Calculated properties

| crystal | symmetry | case | theory | remark | result |
|---|---|---|---|---|---|
| Hf3Zr2C2N3 | I4mm | (110) face, thickness t = 6.8 Å | DFT-r2SCAN | - | DOS near E_F (about ±0.2 eV) 0.224 states/eV per atom |
| RuIr3 intermetallic | P63/mmc | - | r2SCAN+SOC | - | volume per atom 14 Å³/atom |
| Mg12Ag2AlGa intermetallic | Cmmm | - | DFT-PBEsol | - | formation energy per atom -0.1 eV/atom |
| 3R-CuInO2 | - | indium-site calcium (CaIn), 1/7 substitution | r2SCAN+rVV10 | - | total spin moment m_s of the cell 1 Bohr magnetons; maximum local spin moment 0.134 Bohr magnetons |
| magnesium scandium manganese oxide MgSc2MnO6 | R-3 | magnesium-site copper (CuMg), 1/4 substitution | r2SCAN+rVV10 | doubtful | total spin moment m_s of the cell 11 Bohr magnetons; maximum local spin moment 2.650 Bohr magnetons |
| AgCuSbS4 | Imma | neutral copper on the antimony site (CuSb), 28-atom host supercell, chemical potentials taken from the elemental phases | DFT-r2SCAN | - | formation enthalpy 1.3 eV |
| AuTeH | P-1 | - | rVV10 | - | lattice parameter a 4.120 Å; unit cell dimension b 6.592 Å; unit cell dimension c 6.674 Å |
| In3Ga5As7Sb | P1 | - | DFT-HSE06 | - | theoretical width of the largest electronic gap close to E_F 0.313 eV; theoretical gap between the highest occupied and lowest unoccupied levels 0.313 eV |